1. La2ZnIn3 (space group Cm): r2SCAN La 5d orbital occupancy per atom 2.3, La 5d-band center vs. EF (occupied states) -1.98 eV, La 4f orbital occupancy per atom 0.1, La 4f-band center vs. EF (occupied states) -1.40 eV, Zn 3d orbital occupancy per atom 9.9, Zn 3d-band center vs. EF (occupied states) -7.49 eV
2. Rb3Mg2PaSe6 (space group C2/m): r²SCAN+rVV10 minimum magnesium–selenium bond distance d_min 2.79 Å, minimum protactinium–selenium bond distance d_min 2.79 Å, minimum rubidium–selenium bond distance d_min 3.38 Å